DFT results

r2SCAN on HSE06 geometries gives a K-for-Ga substitution in wurtzite gallium nitride (charge +1, spin 3/2, about Cs symmetry, nucleus: Ga with 4 N at 1.92 to 1.94 Å, 1.94 Å from the atom with the most spin, mean of 4 alike) (remark: a state with opposed spins is lower; the ground state is unsure) a ⁶⁹Ga quadrupole coupling constant of 14.3 MHz and an atomic spin population (Voronoi partitioning) of -0.008 electrons.